harmonic transition-state theory on RPBE//rev-vdW-DF2 run on reaction Ni(CH2CHCH2)(Cp)* + H* → Ni(CH2CHCH2)* + CpH* on Ni(111) (remark: the path may rise further; a lower path, on which other bonds change too, may exist; only an estimate, as no saddle converged) finished: log10 of the forward reaction rate per site in s⁻¹ at unit coverages and 200 °C = 6.9, log10 of the forward reaction rate per site in s⁻¹ at unit coverages and 300 °C = 7.8, log10 of the forward reaction rate per site in s⁻¹ at unit coverages and 400 °C = 8.4, log10 of the site-normalized backward rate constant in s⁻¹ at unit coverages, 300 °C = 2.0
LAK + Boltzmann transport with a constant relaxation time run on CaZn2 (Imma), r2SCAN structure, axes a < b < c (remark: the same calculation in r2SCAN missed its lab check on Hall coefficients for a constant mean free path; the mean Hall coefficient's sign depends on the scattering that is assumed) finished: normal Hall coefficient at 295 K (low field along a, negative for n-type conduction) = -1.60 ×10⁻¹⁰ m³/C, ordinary RH at 295 K (H ∥ b, low-field limit, negative if electron-like) = 1.24 ×10⁻¹⁰ m³/C, ordinary weak-field Hall coefficient at 295 K with the field along the c axis (negative for electron-like carriers) = 2.42 ×10⁻¹⁰ m³/C, direction-averaged ordinary low-field Hall coefficient RH at 295 K (negative for electrons) = 0.685 ×10⁻¹⁰ m³/C
r²SCAN+rVV10 run on amorphous SiOₓ with x = 1.75 (modelled as Si40O70), reaction Si-O + H2O → Si-OH + H-O of one molecule with one Si-O bond, at one 1.62 Å bond picked as typical, with the attacked Si bonded to 4 O, and the leaving O to 2 Si at an angle of 125° to the bond (remark: not checked against measurements; the glass is a bond-switching model) finished: ΔE(free molecule + empty glass → pre-reaction complex) = -0.49 eV
r2SCAN run on amorphous InGaZnO4 (cooled at 3 K/ps), O atom (bonded to 1 Ga and 2 Zn; 2.53 Å from the defect) at an O vacancy (charge +2; the missing O was bonded to 1 In and 2 Ga; nearest metals Ga at 2.4 Å, Zn at 2.7 Å, Ga at 2.7 Å, In at 2.8 Å and Zn at 2.8 Å) (remark: not checked against measurements; a learned potential made the glass; without the cell's charged background, about 0.2 eV higher per unit of positive charge; with the core hole its sign may differ) finished: O 1s binding energy shift in the initial-state approximation, relative to the O mean in the pristine film = -0.20 eV, initial-state ΔBE(O 1s) vs. the same atom without the defect = 0.23 eV